tetragonal BTO (P4mm), neutral titanium vacancy, simulation box of 40 atoms by DFT (PBEsol) → average displacement of first-nearest-neighbor atoms away from the defect site 0.170 angstrom, maximum host-atom displacement Δr_max 0.227 angstrom
D024 HfPd3, neutral hafnium vacancy (site 2 of 2), simulation box of 32 atoms by r2SCAN meta-GGA → average displacement of first-nearest-neighbor atoms away from the defect site -0.008 angstrom, maximum host-atom displacement Δr_max 0.076 angstrom
SnGeSi3 (R3m), neutral Si vacancy (site 5 of 6), 30-atom cell by DFT (PBEsol) → average displacement of first-nearest-neighbor atoms away from the defect site -0.235 angstrom, maximum host-atom displacement Δr_max 0.582 angstrom
orthorhombic ZrTa2C3 (Pmmm), neutral carbon vacancy (site 1 of 4), simulation box of 24 atoms by DFT (PBE) → average displacement of first-nearest-neighbor atoms away from the defect site 0.084 angstrom, maximum host-atom displacement Δr_max 0.165 angstrom
monoclinic Co4NiSi10 (C2/m), neutral silicon vacancy (site 3 of 5), simulation box of 45 atoms by DFT (PBE) → average displacement of first-nearest-neighbor atoms away from the defect site -0.114 angstrom, maximum host-atom displacement Δr_max 0.138 angstrom
rhombohedral ordered MgGe0.5Si0.5O3 (R3), neutral magnesium-on-germanium antisite defect, simulation box of 40 atoms by DFT (PBE) → average displacement of first-nearest-neighbor atoms away from the defect site 0.122 angstrom, maximum host-atom displacement Δr_max 0.171 angstrom
tetragonal Ag2NiSn (P4/nmm), neutral silver vacancy (13-fold site), simulation box of 32 atoms by DFT (PBEsol) → average displacement of first-nearest-neighbor atoms away from the defect site -0.048 angstrom, maximum host-atom displacement Δr_max 0.089 angstrom
tetragonal ordered Hf0.2Zr0.8N (I4/m), neutral zirconium vacancy, simulation box of 30 atoms by r2SCAN meta-GGA → average displacement of first-nearest-neighbor atoms away from the defect site 0.093 angstrom, maximum host-atom displacement Δr_max 0.140 angstrom
cubic CsRbNaScF6 (F-43m), neutral cesium-on-rubidium antisite defect, simulation box of 40 atoms by DFT (PBEsol) → average displacement of first-nearest-neighbor atoms away from the defect site 0.036 angstrom, maximum host-atom displacement Δr_max 0.037 angstrom
MnCoNi6 (P4/mmm), neutral Mn-on-Ni antisite (next to 4 Mn and 8 Ni), 32-atom cell by DFT (PBEsol) → average displacement of first-nearest-neighbor atoms away from the defect site 0.005 angstrom, maximum host-atom displacement Δr_max 0.021 angstrom
Si3C (P3m1), neutral Si vacancy (site 8 of 9), 36-atom cell by DFT (PBE) (remark: doubtful: the result may have an error that comes from the set-up or the analysis) → average displacement of first-nearest-neighbor atoms away from the defect site 0.015 angstrom
ZrTiWSi6 (P2), neutral Si vacancy (next to 9 Si, 1 Ti, 1 W and 3 Zr), 36-atom cell by r2SCAN meta-GGA → average displacement of first-nearest-neighbor atoms away from the defect site -0.007 angstrom, maximum host-atom displacement Δr_max 0.129 angstrom
orthorhombic boron nitride (BN) (Fmm2), neutral boron vacancy, simulation box of 24 atoms by rev-vdW-DF2 → average displacement of first-nearest-neighbor atoms away from the defect site 0.075 angstrom, maximum host-atom displacement Δr_max 0.084 angstrom
orthorhombic TaW3Si8 (Pmmm), neutral silicon vacancy (next to 5 Si, 1 Ta and 4 W), simulation box of 24 atoms by DFT (PBE) → average displacement of first-nearest-neighbor atoms away from the defect site -0.001 angstrom, maximum host-atom displacement Δr_max 0.141 angstrom
In3GaP3Sb (Pm), neutral Sb-on-In antisite (next to 3 P and 1 Sb), 32-atom cell by DFT (PBEsol) → average displacement of first-nearest-neighbor atoms away from the defect site 0.104 angstrom, maximum host-atom displacement Δr_max 0.363 angstrom
tetragonal InGa2P2Sb (I-4m2), neutral antimony vacancy, simulation box of 30 atoms by DFT (PBEsol) → average displacement of first-nearest-neighbor atoms away from the defect site -0.488 angstrom, maximum host-atom displacement Δr_max 0.591 angstrom
tetragonal TaNb2W4Al (P4/mmm), neutral tungsten-on-aluminum antisite defect, simulation box of 32 atoms by r2SCAN meta-GGA → average displacement of first-nearest-neighbor atoms away from the defect site -0.044 angstrom, maximum host-atom displacement Δr_max 0.064 angstrom
rhombohedral ordered InP0.25As0.75 (R3m), neutral arsenic vacancy (site 3 of 3), simulation box of 32 atoms by r2SCAN meta-GGA → average displacement of first-nearest-neighbor atoms away from the defect site -0.171 angstrom, maximum host-atom displacement Δr_max 0.306 angstrom
rhombohedral ordered In0.75Al0.25P0.5As0.5 (R3m), neutral aluminum-on-arsenic antisite defect (next to 1 Al and 3 In), simulation box of 32 atoms by DFT (PBE) → average displacement of first-nearest-neighbor atoms away from the defect site 0.037 angstrom, maximum host-atom displacement Δr_max 0.176 angstrom
trigonal palladium silicide (Pd2Si) (P31m), neutral silicon vacancy (site 1 of 2), simulation box of 27 atoms by DFT (PBEsol) → average displacement of first-nearest-neighbor atoms away from the defect site 0.048 angstrom, maximum host-atom displacement Δr_max 0.235 angstrom
W3MoS5Se3 (P3m1), neutral S vacancy (site 3 of 5), 36-atom cell by PBE+D3(BJ) → average displacement of first-nearest-neighbor atoms away from the defect site 0.001 angstrom, maximum host-atom displacement Δr_max 0.082 angstrom
trigonal ordered In0.5Ga0.5Se0.75Te0.25 (P3m1), neutral selenium vacancy (site 2 of 3), -3% biaxial epitaxial strain on (0001) (ordered-phase indexing), 32-atom simulation cell by PBE+D3(BJ) → average displacement of first-nearest-neighbor atoms away from the defect site -0.305 angstrom, maximum host-atom displacement Δr_max 0.314 angstrom
trigonal ordered Mg0.5Zn0.5O (P3m1), neutral magnesium-on-zinc antisite defect, simulation box of 36 atoms by DFT (PBEsol) → average displacement of first-nearest-neighbor atoms away from the defect site -0.008 angstrom, maximum host-atom displacement Δr_max 0.032 angstrom
monoclinic ordered MoS0.75Se0.5Te0.75 (Cm), neutral molybdenum vacancy (next to 2 S, 2 Se and 2 Te), simulation box of 24 atoms by rev-vdW-DF2 → average displacement of first-nearest-neighbor atoms away from the defect site -0.018 angstrom, maximum host-atom displacement Δr_max 0.422 angstrom
cadmium chromium selenide spinel, neutral chromium vacancy, simulation box of 28 atoms by r2SCAN meta-GGA → average displacement of first-nearest-neighbor atoms away from the defect site 0.086 angstrom, maximum host-atom displacement Δr_max 0.120 angstrom
triclinic Mg5Zn2O7 (P-1), neutral zinc-on-magnesium antisite defect (site 3 of 3), simulation box of 28 atoms by DFT (PBE) → average displacement of first-nearest-neighbor atoms away from the defect site 0.030 angstrom, maximum host-atom displacement Δr_max 0.032 angstrom
hexagonal WSTe (P-6m2), neutral tungsten vacancy (next to 6 Te), biaxial ε∥ = -1.2% on (0001), 24 atoms/cell by PBE+D3(BJ) → average displacement of first-nearest-neighbor atoms away from the defect site -0.096 angstrom, maximum host-atom displacement Δr_max 0.096 angstrom
hexagonal TaSiC2 (P63mc), neutral carbon vacancy (next to 1 Si and 3 Ta), simulation box of 32 atoms by DFT (PBE) → average displacement of first-nearest-neighbor atoms away from the defect site -0.123 angstrom, maximum host-atom displacement Δr_max 0.183 angstrom
α-GeTe (R3m), neutral Te vacancy, 32-atom cell by r2SCAN meta-GGA → average displacement of first-nearest-neighbor atoms away from the defect site -0.254 angstrom, maximum host-atom displacement Δr_max 0.805 angstrom
monoclinic Ge2Si5 (Cm), neutral germanium-on-silicon antisite defect (site 2 of 10), simulation box of 42 atoms by DFT (PBE) → average displacement of first-nearest-neighbor atoms away from the defect site 0.042 angstrom, maximum host-atom displacement Δr_max 0.043 angstrom
monoclinic ordered Sn0.5Ge0.5S1.5Se0.5 (C2/m), neutral sulfur vacancy (next to 2 Ge and 1 Sn), simulation box of 24 atoms by DFT-LDA → average displacement of first-nearest-neighbor atoms away from the defect site 0.097 angstrom, maximum host-atom displacement Δr_max 0.738 angstrom
orthorhombic iron oxyfluoride (FeOF) (Pmn21), neutral fluorine vacancy, simulation box of 24 atoms by DFT (PBEsol) → average displacement of first-nearest-neighbor atoms away from the defect site 0.137 angstrom, maximum host-atom displacement Δr_max 0.221 angstrom